Simulation summary

crystal, symmetry, theory, result
FePd₂AgO₄, C2/m, DFT-PBEsol, shortest distance from Fe to its first shell of neighbours 1.888 Å; longest distance from Fe to its first shell of neighbours 1.891 Å
TiMo3, Cmmm, DFT-PBE, density of states within about 0.2 eV of the Fermi level 0.890 states/eV per atom; mean Fermi velocity 4.422 10⁵ m/s